Calculated properties

Task: estimate the r2SCAN + spin-orbit coupling result for orthorhombic La3PS6 (Cmc21, #36).
Answer: valence-band spin splitting 0.00 meV and conduction-band spin splitting 0.00 meV

Q: What does r2SCAN + spin-orbit coupling give for monoclinic Ca4PNBr2 (P2/m, #10)?
A: The valence-band spin splitting is 0.00 meV, the valence-band spin-splitting strength αv is 0.00 eV Å, the conduction-band spin splitting is 0.00 meV and the spin-splitting parameter α of the conduction band is 0.00 eV Å.

Q: What does r2SCAN + spin-orbit coupling give for monoclinic SrHCl3 (P21/c, #14)?
A: The valence-band spin splitting is 0.00 meV, the valence-band spin-splitting strength αv is 0.00 eV Å, the conduction-band spin splitting is 0.00 meV and the spin-splitting parameter α of the conduction band is 0.00 eV Å.

Q: What does r2SCAN + spin-orbit coupling give for tetragonal BaPd2S3 (P41212, #92)?
A: The valence-band spin splitting is 0.00 meV and the conduction-band spin splitting is 2 meV.

Q: What does r2SCAN + spin-orbit coupling give for monoclinic C6H18N2O10Te2V2 (P21/c, #14)?
A: The valence-band spin splitting is 0.00 meV, the valence-band spin-splitting strength αv is 0.00 eV Å, the conduction-band spin splitting is 0.00 meV and the spin-splitting parameter α of the conduction band is 0.00 eV Å.

Q: What does r2SCAN + spin-orbit coupling give for monoclinic C2H6NaO3PSe (P21/c, #14)?
A: The valence-band spin splitting is 0.00 meV, the valence-band spin-splitting strength αv is 0.00 eV Å, the conduction-band spin splitting is 0.00 meV and the spin-splitting parameter α of the conduction band is 0.00 eV Å.

Q: What does r2SCAN + spin-orbit coupling give for hexagonal Rb4Au6S5 (P-62c, #190)?
A: The valence-band spin splitting is 0.00 meV and the conduction-band spin splitting is 0.00 meV.

Q: What does r2SCAN + spin-orbit coupling give for monoclinic C18H15ClO4 (P21, #4)?
A: The valence-band spin splitting is 0.00 meV and the conduction-band spin splitting is 0.00 meV.

Q: What does r2SCAN + spin-orbit coupling give for orthorhombic Na5CuO2(OH)2 (Pnma, #62)?
A: The valence-band spin splitting is 0.00 meV, the valence-band spin-splitting strength αv is 0.00 eV Å, the conduction-band spin splitting is 0.00 meV and the spin-splitting parameter α of the conduction band is 0.00 eV Å.

Task: estimate the r2SCAN + spin-orbit coupling result for C15H12BrFN2O4 (P1).
Answer: valence-band spin splitting 2 meV and conduction-band spin splitting 0.00 meV

Task: estimate the r2SCAN + spin-orbit coupling result for orthorhombic Rb2Ni3Se4 (Fddd, #70).
Answer: valence-band spin splitting 0.00 meV, valence-band spin-splitting strength αv 0.00 eV Å, conduction-band spin splitting 0.00 meV and spin-splitting parameter α of the conduction band 0.00 eV Å

Task: estimate the r2SCAN + spin-orbit coupling result for monoclinic Ca2CeZrN4 (P2/m, #10).
Answer: valence-band spin splitting 0.00 meV, valence-band spin-splitting strength αv 0.00 eV Å, conduction-band spin splitting 0.00 meV and spin-splitting parameter α of the conduction band 0.00 eV Å

Task: estimate the r2SCAN + spin-orbit coupling result for Sn2TeS (Pmc21).
Answer: valence-band spin splitting 10 meV, valence-band spin-splitting strength αv 0.35 eV Å, conduction-band spin splitting 14 meV and spin-splitting parameter α of the conduction band 0.46 eV Å

Q: What does r2SCAN + spin-orbit coupling give for monoclinic AgW2O2F9 (P2/c, #13)?
A: The valence-band spin splitting is 0.00 meV, the valence-band spin-splitting strength αv is 0.00 eV Å, the conduction-band spin splitting is 0.00 meV and the spin-splitting parameter α of the conduction band is 0.00 eV Å.

Task: estimate the r2SCAN + spin-orbit coupling result for monoclinic C24H16Mo3N4O9 (C2, #5).
Answer: valence-band spin splitting 0.00 meV, conduction-band spin splitting 41 meV and spin-splitting parameter α of the conduction band 0.19 eV Å

Q: What does r2SCAN + spin-orbit coupling give for orthorhombic BaAgScTe3 (Cmcm, #63)?
A: The valence-band spin splitting is 0.00 meV, the valence-band spin-splitting strength αv is 0.00 eV Å, the conduction-band spin splitting is 0.00 meV and the spin-splitting parameter α of the conduction band is 0.00 eV Å.